DFT results

Crystal	Symmetry	Method	Calculated minimum vertical gap between the valence and conduction bands [eV]
CeMgPN	R-3m	HSE06 hybrid DFT	1.75